DFT results

amorphous InGaZnO4, O atom (bonded to 3 In and 1 Ga at 1.93 to 2.26 Å), sample 8, generated by quenching, no defect introduced
functional: LAK on r²SCAN geometries
remark: such values missed their lab check; a learned potential made the glass
C_Q(¹⁷O): -2.07 MHz